Simulation summary

compound & space group & theory & calculated band gap [eV] \\
\hline
LiRhTiO$_4$ & #26 & HSE06 & 2.4 \\